* Zn4Rh4Y3 (Immm, orthorhombic): DFT (r2SCAN) mean atomic volume 18 Å^3/atom
* Al6NiY2Si4 (R-3m, rhombohedral): DFT (r2SCAN) mean atomic volume 19 Å^3/atom
* ordered Ba0.5Sr0.5Mg (P4/mmm, tetragonal): DFT (r2SCAN) interband ε_2 at 3 eV 6.2, interband ε_2 at 5 eV 2.0
* Zr2Y2O5Se2 (I4/mmm, tetragonal): DFT (r2SCAN) average QTAIM charge of Y 2.10 e, average QTAIM charge of Zr 2.63 e, average QTAIM charge of O -1.38 e, average QTAIM charge of Se -1.29 e
* CdCs2Br4 (Pnma, orthorhombic): r²SCAN+rVV10 shifted to the HSE06 gap optical absorption edge at 1 μm⁻¹ (direct transitions only) 4.58 eV, calculated onset energy in excess of the band gap E_g 0.07 eV, optical absorption edge at 10 μm⁻¹ (direct transitions only) 5.22 eV, direct optical absorption coefficient α at λ = 589 nm 0.00 per μm, ideal solar cell efficiency for a 0.5 μm thick absorber with direct absorption only 0.0 %
* CdLa2B10O19 (C2, monoclinic): DFT (r2SCAN) avg. Bader vol. (La) 17.9 Å³, avg. Bader vol. (Cd) 15.0 Å³, avg. Bader vol. (B) 1.3 Å³, avg. Bader vol. (O) 13.7 Å³
* SnAgCs2Br5 (Cmc2_1, orthorhombic): r²SCAN+rVV10 average QTAIM charge of Cs 0.84 e, average QTAIM charge of Ag 0.46 e, average QTAIM charge of Sn 1.19 e, average QTAIM charge of Br -0.66 e
* VMn2Na2Se4 (C2/m, monoclinic): r²SCAN shifted to the HSE06 gap RI (long-wavelength limit) 2.42, optical dielectric constant 5.84, refractive index at a wavelength of 589 nm 2.60, long-wavelength refractive-index anisotropy 0.222, birefringence at 589 nm 0.315, optical absorption edge at 1 μm⁻¹ (direct transitions only) 2.68 eV
* RhTl3Cl7 (Cm, monoclinic): r²SCAN+rVV10 avg. Bader vol. (Tl) 28.6 Å³, avg. Bader vol. (Rh) 13.0 Å³, avg. Bader vol. (Cl) 27.9 Å³
* C5H22B11NSn (P-1): r²SCAN+rVV10 avg. Bader vol. (N) 12.0 Å³, avg. Bader vol. (H) 8.5 Å³, avg. Bader vol. (Sn) 22.5 Å³, avg. Bader vol. (B) 6.9 Å³, avg. Bader vol. (C) 10.2 Å³
* WNiPt2 (Pmmm): DFT (r2SCAN) D(E_F) 0.69 per eV per atom
* Pt6Sr2SiAs (R-3m, rhombohedral): DFT (r2SCAN) nearest-neighbour Pt–Si distance 2.40 Å, nearest-neighbour Pt–As distance 2.44 Å, nearest-neighbour Sr–Pt distance 3.18 Å
* Ba2Pd3PtSn4 (P-4m2): DFT (r2SCAN) mean atomic volume 24 Å^3/atom
* U2LiNa3S6 (C2/m, monoclinic): DFT (r2SCAN) calculated band gap with SOC 0.10 eV
* VCrPd6 (P4/mmm): DFT (r2SCAN) main component V_zz of the EFG tensor at V -1.04 ×10²¹ V/m², vanadium electric field gradient (EFG) asymmetry parameter 0.00, modulus of the vanadium nuclear quadrupole coupling e²Qq/h 1.31 MHz, position of the highest-frequency peak in the vanadium NQR spectrum 0.280 MHz, main component V_zz of the EFG tensor at Cr -0.97 ×10²¹ V/m², chromium electric field gradient (EFG) asymmetry parameter 0.00
* Ir3Co3Mo2 (Pm, monoclinic): DFT (r2SCAN) formation energy per atom -0.1 eV/atom
* Ir3Ni2Co4 (C2/m, monoclinic): r²SCAN + SOC MAE per unit volume 2.59 MJ/m³, MAE 0.29 meV per magnetic atom, μ₀H_a 5.8 T, magnetic hardness parameter 1.62, theoretical maximum energy product 248 kJ/m³, μ₀M_spin 1.12 T
* IrMg2Sc3 (Cmmm, orthorhombic): DFT (r2SCAN) product of resistivity and electron mean free path along the least favourable axis 34.8 ×10⁻¹⁶ Ω m²
* UAc3Rb3Te8 (R-3m, rhombohedral): r²SCAN+rVV10 nearest-neighbour U–Te distance 3.11 Å, nearest-neighbour Ac–Te distance 3.32 Å, nearest-neighbour Rb–Te distance 3.65 Å
* Sn3IrGe (C2/m, monoclinic): DFT (r2SCAN) mean interband ε″ (800–2500 nm) 37
* Ba3La3MgTe8 (R-3m): r²SCAN+rVV10 nearest-neighbour Mg–Te distance 3.10 Å, nearest-neighbour La–Te distance 3.23 Å, nearest-neighbour Ba–Te distance 3.43 Å
* CrMgB4 (I-4m2, tetragonal): DFT (r2SCAN) bare Drude plasma energy 3.48 eV, lowest plasmon frequency 22.51 eV, solar absorptance of an opaque sample 53 %, visible transmittance T_vis at a film thickness of 10 nm 34 %, mean interband ε″ (800–2500 nm) 20
* Zn4Pd2Ca3 (C2/m, monoclinic): DFT (r2SCAN) mean atomic volume 21 Å^3/atom
* Ni(N2H4)3(NO3)2 (P-3c1): r²SCAN+rVV10 nickel 3d occupation number per atom 8.3, normalized first moment of the occupied Ni 3d projected density of states about the VBM -1.47 eV, oxygen 2p occupation number per atom 4.5, normalized first moment of the occupied O 2p projected density of states about the VBM -4.25 eV, nitrogen 2p occupation number per atom 3.3, normalized first moment of the occupied N 2p projected density of states about the VBM -6.64 eV